Calculated properties

Ga6Se3S2 (C2/m) was studied in MACE-MPA-0 (machine-learned potential), where its volume equals 21.2 Å³ per atom.

Within PBEsol, the Au3Ag2In (11-20) surface (P-6m2) (5.9-Å-thick slab) (remark: doubtful: the cells may differ in a second way, such as a distortion that only some of them made, so their differences needn't come from the stated change) is found to have a work function of 4.64 eV.

Within PBEsol, SrZnRhSn2 (P4/nmm) is found to have a lowest optical phonon at the zone centre (negative if imaginary) of 30.84 cm⁻¹.

In the lab, undoped Bi2Te2Se (R-3m) shows a band gap of 0.3 eV. Within HSE06+D3(BJ), the point defect Zr_Bi in tetradymite-type Bi2Te2Se (substituted fraction x = 1/14) (remark: doubtful: the k-mesh, or the interpolation on it, may be too coarse) is found to have a calculated widest gap near the Fermi level of 0.951 eV.